BaMg₂As₂ (space group I4/mmm, tetragonal) by PBEsol → calculated bandgap 0.39 eV
VMo2CrO6 (space group R3), at 8 GPa by HSE06 → calculated bandgap 0.00 eV